Computed values

formula, symmetry, system, theory, remark, result
Mo2Si, I4/mcm, "(100) surface, ending in Mo over Si", r²SCAN, -, perpendicular relaxation of the outermost molybdenum atoms away from the slab's central plane -0.23 Å
La3ZnAlS7, P63, "interstitial H, in the growth that favours it most", r²SCAN with HSE06 band edges, -, defect formation energy of the +1 charge state for E_F at the valence band edge -0.19 eV; defect formation energy of the -1 charge state for E_F at the valence band edge 3.69 eV
AsRhTi, "Pnma, #62", "neutral missing As atom, arsenic chemical potential at its upper limit", r²SCAN, -, unrelaxed defect formation energy 4.14 eV; Δμ_tot 0.0 μB
BaO3Sc(110) surface, "Pm-3m, #221", "outermost layer half a layer of O, subsurface BaScO", r²SCAN, -, perpendicular relaxation of the outermost oxygen atoms away from the slab's central plane -0.45 Å
barium trimolybdate (BaMo3O10), "P21/c, #14", "Ta replacing Mo, 4e site (0.33, 0.65, 0.63)", r²SCAN with HSE06 band edges, further charges may be stable, no-phonon line energy for electron trapping by the defect in charge state 0 2.41 eV; structural relaxation energy after a defect of charge 0 captures an electron 1.14 eV; average phonon energy for electron capture in charge state 0 55 meV; lower bound on the Huang–Rhys factor S for electron capture in charge state 0 20.7; classical electron capture barrier ΔE_b (initial charge 0) 0.35 eV; PL peak position for radiative electron capture by the 0 charge state 1.27 eV
Al2CaO6Si, "Cc, #9", missing Ca atom, r²SCAN with HSE06 band edges, -, (-/2-) thermodynamic transition level above the valence band edge 2.67 eV; (-/2-) thermodynamic transition level below the conduction band edge 3.98 eV
orthorhombic lanthanum gallate(001) surface, "Pnma, #62", "outermost layer 2 O, subsurface O", r²SCAN, -, perpendicular relaxation of the outermost oxygen atoms away from the slab's central plane -0.29 Å
TiNbGaC, "P63/mmc, #194", statistically disordered mixed crystal, r²SCAN, -, average Ti–C bond length 2.13 Å; average Nb–C bond length 2.17 Å
ZnIn2SnAs4, I-42m, "(001) surface, ending in half a plane of In over 2 As", r²SCAN+rVV10, -, scalar surface stress ½ Tr f (positive if tensile) 0.5 N/m
AlGa2InO6(110) surface, "C2/c, #15", "outermost layer O, subsurface In, from the bulk band edges", HSE, -, VBM depth below vacuum 7.90 eV
K2Hg7, P-3m1, "(10-11) surface, ending in Hg over 2 Hg, Hg and 2 K", r²SCAN, -, E_vac − E_F 3.61 eV
Co2GaTi(100) surface, "Fm-3m, #225", "outermost layer TiGa, subsurface 2 Co", r²SCAN, -, E_vac − E_F 3.76 eV